First-principles data

When tetragonal CaTiIr₂Al (I4̄m2) is calculated with DFT-r2SCAN, the ε2^inter(3 eV) is 13 and the ε2^inter(5 eV) is 7.8. We ran DFT-r2SCAN on hexagonal Ba₂Au₃In₆ (P6̄2m) and found that its ε2^inter(0.5 eV) is 67, its ε2^inter(0.75 eV) is 65, its ε2^inter(1 eV) is 48, its ε2^inter(1.25 eV) is 26, its ε2^inter(1.5 eV) is 20 and its ε2^inter(2 eV) is 17. We ran DFT-r2SCAN on tetragonal Ni₃Si (I4/mmm) and found that its ε2^inter(0.5 eV) is 53, its ε2^inter(0.75 eV) is 41, its ε2^inter(1 eV) is 38, its ε2^inter(1.25 eV) is 35, its ε2^inter(1.5 eV) is 29 and its ε2^inter(2 eV) is 18. When hexagonal Nb₆NiAs₂ (P6̄2m) is calculated with DFT-r2SCAN, the ε2^inter(0.5 eV) is 101, the ε2^inter(0.75 eV) is 68, the ε2^inter(1 eV) is 39, the ε2^inter(1.25 eV) is 38, the ε2^inter(1.5 eV) is 34 and the ε2^inter(2 eV) is 26. We ran DFT-r2SCAN on orthorhombic AgZr₆N₄ (Cmcm) and found that its ε2^inter(3 eV) is 9.8 and its ε2^inter(5 eV) is 6.2. When tetragonal Sr₂Ir₄Ga₃Sn (P4̄m2) is calculated with DFT-r2SCAN, the ε2^inter(0.5 eV) is 43, the ε2^inter(0.75 eV) is 30, the ε2^inter(1 eV) is 28, the ε2^inter(1.25 eV) is 26, the ε2^inter(1.5 eV) is 27 and the ε2^inter(2 eV) is 23. We ran DFT-r2SCAN on cubic Sc₃TlB (Pm3̄m) and found that its ε2^inter(3 eV) is 15 and its ε2^inter(5 eV) is 6.7. When KUS2 (R-3m) is calculated with r²SCAN+rVV10, the ε2^inter(3 eV) is 0.22 and the ε2^inter(5 eV) is 5.0.